Within r2SCAN, rhombohedral NaBiF₄ (sodium bismuth fluoride) [R-3m, #166] is found to have a formation energy from the elements of -2.69 eV/atom. BaGe5 [Imma] was studied in r2SCAN+rVV10, where its transport spin polarization (negative if minority spins dominate) equals 0.0 %, its RMS Fermi velocity vF,rms equals 9.52 10⁵ m/s, its minimum plasma frequency over all directions equals 1.88 eV, its ρ × λ equals 21.2 10⁻¹⁶ Ω m², its best-axis ρλ product equals 8.9 10⁻¹⁶ Ω m² and its resistivity scaling figure of merit ρ0 × λ (worst axis) equals 98.3 10⁻¹⁶ Ω m². orthorhombic Y₂BaSe₄ [Pnma, #62] was studied in an independent-particle absorption spectrum (r2SCAN+rVV10, shifted to HSE06's gap), where its difference in optical absorption threshold between polarizations equals 0.50 eV. Within r2SCAN+rVV10, LiCaBi [Pnma] is found to have a volumetric mass density of 5.53 g/cc, an energy relative to competing phases of -85 meV atom⁻¹ and a cohesive energy Ec of 3.10 eV/atom.